Within r2SCAN, ZnSiO3 (C2/m) (remark: without LO-TO splitting) is found to have a top zone-centre optical mode of 927 1/cm.
C15 CaPd₂ (P = 1.5 GPa) was studied in PBE, where its lowest q = 0 optical phonon frequency ν_opt (minus sign if imaginary) equals 64.82 1/cm.
Within PBEsol, ScTlSe₂ (R3̄m, No. 166) (ε_[0001] = -1.2%, uniaxial) (remark: doubtful: the gap is so narrow that the bands may be inverted) is found to have an electron effective mass of 0.78 m₀.
SnSSe (P63mc) was studied in PBE+D3(BJ), where its E_f equals -0.20 eV per atom.